First-principles data

formula, case, functional, remark, result
pristine NiAl(110), "surface Ni atom (bonded to 6 Al and 4 Ni, and to O of the adsorbate; 0.1 Å below the adsorbate-free surface's top heavy atom) beside adsorbed atomic O, surface concentration Γ = 1.08 nm⁻²", PBEsol ΔSCF on r2SCAN+rVV10 geometries, "its lab check passed, but had no case like this", binding energy Eb of the nickel 2p3/2 level with respect to the Fermi energy after calibration to one experimental line 852.44 eV; ΔEB(Ni 2p3/2) relative to the substrate line -0.43 eV
"bare NiSi(010), in the setting Pnma, whose b is the shortest axis", "surface Ni atom (bonded to 4 Si, and to C and Al of the adsorbate; 0.3 Å above the adsorbate-free surface's top heavy atom) beside intact adsorbed AlMe3, coverage 0.89 per nm²", r2SCAN ΔSCF on r2SCAN+rVV10 geometries, "its lab check passed, but had no case like this; the thin slab distorts; the surface is metastable, as it has a lower form; its calibration, in a metal, may not carry over; at best metastable, as a reacted form is lower", binding energy Eb of the nickel 2p3/2 level with respect to the Fermi energy after calibration to one experimental line 853.20 eV